Calculated properties

Crystal	Space group	System	Method	Result
SrB6	Pm-3m	neutral B vacancy, B-rich	r2SCAN	defect formation energy (no ionic relaxation) 5.49 eV; ΔM_net 0.0 μB
alpha-lanthanum disulfide	-	neutral vacant La site (Va_La), La-rich limit	r2SCAN	defect formation energy (no ionic relaxation) 9.12 eV
Sc4TaRh5	No. 123	neutral vacant Ta site (Va_Ta), Ta-rich limit	r2SCAN	defect formation energy (no ionic relaxation) 1.37 eV; ΔM_net 0.0 μB
Bi6TeO12	No. 148	neutral vacant O site (Va_O), at (0.04, 0.17, 0.88), Wyckoff 18f, μ_O at the O-rich limit	r2SCAN	defect formation energy (no ionic relaxation) 3.30 eV; ΔM_net 0.0 μB